Formula, Space group, Case, Method, Remark, Result
CdMg2Se3, Cc, -, r²SCAN+rVV10, -, Pugh's ductility index (B/G) 3.19; longitudinal sound velocity v_L 4.22 km s⁻¹; transverse speed of sound 1.98 km s⁻¹; average speed of sound 2.23 km s⁻¹; Θ_D 222 K; minimum lattice thermal conductivity 0.51 W/m-K
KV2O13I3, Ima2, -, DFT (r2SCAN), -, ρ_calc 4.22 g cm⁻³
RbCeAlS4, P21/m, -, hybrid DFT (HSE06), -, computed band gap 1.37 eV
TaNa3SeS3, R3m, -, r²SCAN+rVV10 shifted to the HSE06 gap, -, "RI at 589 nm (polarization ⊥ c) 1.77; n (E ∥ c, λ = 589 nm) 1.82"
AcH3F6, R3m, -, DFT (r2SCAN), -, density of states effective mass for electrons 0.61 mₑ; CB effective density of states at 300 K 1.2e+19 cm⁻³; energy separation between the two lowest conduction bands 1.86 eV; hole mass 5.9 mₑ; density of states effective mass of holes 5.5 mₑ; effective density of states at the valence band edge at 300 K 3.2e+20 cm⁻³
Sc3BSe6, Cmc21, -, DFT (r2SCAN), -, EFG V_zz (B) 0.145 ×10²¹ V/m²; B-site field-gradient asymmetry parameter 0.23; magnitude of the B quadrupole coupling constant 0.143 MHz; B NQR frequency ν_NQR (highest line) 0.072 MHz
BaVO3, P1, -, r²SCAN+U, -, stiffness coefficient c45 0.3 GPa; stiffness coefficient c46 -0.7 GPa; stiffness coefficient c56 2.5 GPa
RuCuF6, P-1, -, DFT (r2SCAN), -, shear modulus 24.6 GPa; tensile modulus 59.2 GPa; Poisson's ratio 0.20; ρ_calc 4.67 g cm⁻³; incompressibility K 28.7 GPa; elastic anisotropy (universal index) 2.9
YNa2SbTe4, P2/m, -, hybrid DFT (HSE06), -, computed minimum direct band gap 1.72 eV; computed band gap including spin-orbit coupling 1.31 eV; computed minimum direct band gap with spin-orbit coupling 1.51 eV
C4H6O4Zn, P21/c, -, hybrid DFT (HSE06), -, computed minimum direct band gap 6.97 eV; computed band gap including spin-orbit coupling 6.92 eV
Ni4Ca3Ge4, I-43m, -, DFT (r2SCAN), "metallic, and in good metals electrons carry most of the heat", Pugh's ductility index (B/G) 2.18; longitudinal sound velocity v_L 5.28 km s⁻¹; transverse speed of sound 2.82 km s⁻¹; average speed of sound 3.15 km s⁻¹; Θ_D 360 K; minimum lattice thermal conductivity 0.90 W/m-K
BaZn2AlSn, I4mm, 119Sn Mössbauer spectrum, DFT (r2SCAN), -, Sn isomer shift relative to CaSnO3 or SnO2 1.93 mm/s; QS(Sn) -0.22 mm/s; EFG V_zz (Sn) 2.60 ×10²¹ V/m²; Sn-site field-gradient asymmetry parameter 0.00
Sc3Se4, R-3m, -, r²SCAN+rVV10, -, bulk modulus B 42 GPa
RhRuMoW, Pmmm, -, DFT (r2SCAN), -, real part of the dielectric function at 633 nm -4.1; dielectric loss factor ε″ at 633 nm wavelength 38
Ag5MgSc6, Immm, -, DFT (r2SCAN), -, EFG V_zz (Mg) -0.35 ×10²¹ V/m²; Mg-site field-gradient asymmetry parameter 0.69; magnitude of the Mg quadrupole coupling constant 1.69 MHz; Mg NQR frequency ν_NQR (highest line) 0.471 MHz
Y6Ge2AsS3, C2/m, -, DFT (r2SCAN), -, computed band gap 0.00 eV
NiSr2As3, Fmmm, -, DFT (r2SCAN), -, resistivity–mean free path product along the worst axis 110 ×10⁻¹⁶ Ω m²
Al2InMgBa, Imm2, -, DFT (r2SCAN), -, occupation n_5p per Ba atom 6.0; occupied Ba 5p band center relative to the Fermi level -13.61 eV; occupation n_5s per In atom 1.3; occupied In 5s band center relative to the Fermi level -5.77 eV; occupation n_5p per In atom 2.8; occupied In 5p band center relative to the Fermi level -2.06 eV
Y6CN2S2, C2/m, -, DFT (r2SCAN), -, volume per atom 19.1 Å^3/atom
TaAuAl2, P4/mmm, -, DFT (r2SCAN), -, small-sphere absorption in water over the 400–700 nm range 13 μm²/μm³; small-sphere absorption in water over the 700–1350 nm range 7.4 μm²/μm³
ZrAg3KS4, P-43m, -, hybrid DFT (HSE06), -, computed band gap 2.43 eV
Hf3Cu4, I4/mmm, -, DFT (r2SCAN), -, perceptual lightness L* 77; a* coordinate in CIELAB color space 1; CIELAB b* -3; C*_ab 3
InMnTlBr4, P21/m, -, hybrid DFT (HSE06), -, computed band gap 3.60 eV
Cr2LiSbO6, R3, -, r²SCAN+U, -, effective density of states at the valence band edge at 300 K 1.2e+21 cm⁻³; VB1–VB2 splitting in the spin channel of the VBM 0.03 eV; energy offset to the valence-band maximum of the other spin channel 1.40 eV
VMn2Te4, C2/m, -, DFT (r2SCAN), -, logarithmic derivative of the magnetic moment with respect to volume 0.34; incompressibility K 53.2 GPa
Al2AuPtZr2, P-6m2, -, DFT (r2SCAN), -, occupation n_4d per Zr atom 3.0; occupied Zr 4d band center relative to the Fermi level -2.38 eV; occupation n_5d per Pt atom 8.9; occupied Pt 5d band center relative to the Fermi level -3.92 eV; occupation n_5d per Au atom 9.5; occupied Au 5d band center relative to the Fermi level -5.61 eV
Rb2Cu2AuBr6, C2/m, -, r²SCAN+rVV10, -, reflectance at a wavelength of 450 nm 13 %; reflectance at a wavelength of 550 nm 12 %; reflectance at a wavelength of 633 nm 13 %; reflectance at a wavelength of 650 nm 15 %
eta-Al2NiTi3N, -, -, DFT (r2SCAN), -, magnitude of the Ni quadrupole coupling constant 13.8 MHz; Ni NQR frequency ν_NQR (highest line) 6.92 MHz; EFG V_zz (Al) -0.14 ×10²¹ V/m²; Al-site field-gradient asymmetry parameter 0.00; magnitude of the Al quadrupole coupling constant 0.490 MHz; Al NQR frequency ν_NQR (highest line) 0.147 MHz
Au8Pt4Y, I4/mmm, -, DFT (r2SCAN), -, electronic density of states N(E_F) with SO coupling 0.40 per eV per atom
6H-MoCr2Ba3O9, -, -, r²SCAN+U, -, bulk modulus B 140 GPa
Zn8MgSr3, R3m, -, DFT (r2SCAN), -, mean Bader basin volume V_Bader of Sr 19.2 Å³; mean Bader basin volume V_Bader of Mg 10.1 Å³; mean Bader basin volume V_Bader of Zn 22.8 Å³
Nb2WMn, P4/mmm, -, DFT (r2SCAN), -, occupation n_4d per Nb atom 4.3; occupied Nb 4d band center relative to the Fermi level -2.28 eV; occupation n_5d per W atom 5.0; occupied W 5d band center relative to the Fermi level -2.23 eV; occupation n_3d per Mn atom 5.7; occupied Mn 3d band center relative to the Fermi level -2.20 eV